First-principles data

When tetragonal Rh3AuZn2 [P4/mmm, tetragonal] is calculated with SOGGA, the density of states within about 0.4 eV of the Fermi energy is 1.089 states/eV per atom.
When trigonal Ta3Ge2Sn [P3m1, trigonal] is calculated with r²SCAN, the density of states within about 0.4 eV of the Fermi energy is 0.608 states/eV per atom.